{"formula": "(001)-oriented tetragonal V3Zn2Al7 surface", "sg": "P4/mmm, no. 123", "xc": "PET-MAD", "MLIP transition-state energy for H2 dissociation on MLIP-relaxed structures [eV]": -0.33, "ΔE_ads of undissociated H2 (relaxed and computed with an ML potential) [eV]": -0.59, "MLIP energy of adjacent coadsorbed H2 fragments (MLIP-relaxed structures) [eV]": -0.84}
{"formula": "(103)-oriented tetragonal ThPd2Ge2 surface", "sg": "I4/mmm, no. 139", "xc": "PET-MAD", "MLIP transition-state energy for H2 dissociation on MLIP-relaxed structures [eV]": 0.29, "ΔE_ads of undissociated H2 (relaxed and computed with an ML potential) [eV]": -0.05, "MLIP energy of adjacent coadsorbed H2 fragments (MLIP-relaxed structures) [eV]": 0.21}
{"formula": "(001)-oriented tetragonal LaRh2Ge2 surface", "sg": "I4/mmm, no. 139", "xc": "PET-MAD", "MLIP transition-state energy for H2 dissociation on MLIP-relaxed structures [eV]": 0.67, "ΔE_ads of undissociated H2 (relaxed and computed with an ML potential) [eV]": -0.06, "MLIP energy of adjacent coadsorbed H2 fragments (MLIP-relaxed structures) [eV]": 0.41}
{"formula": "(001)-oriented tetragonal ZrTiSb surface", "sg": "I4/mmm, no. 139", "xc": "PET-MAD", "MLIP transition-state energy for H2 dissociation on MLIP-relaxed structures [eV]": 0.52, "ΔE_ads of undissociated H2 (relaxed and computed with an ML potential) [eV]": -0.25, "MLIP energy of adjacent coadsorbed H2 fragments (MLIP-relaxed structures) [eV]": 0.27}
{"formula": "(001)-oriented tetragonal Os2Al2Si surface", "sg": "I4/mmm, no. 139", "xc": "PET-MAD", "MLIP transition-state energy for H2 dissociation on MLIP-relaxed structures [eV]": 0.53, "MLIP energy of adjacent coadsorbed H2 fragments (MLIP-relaxed structures) [eV]": -0.85}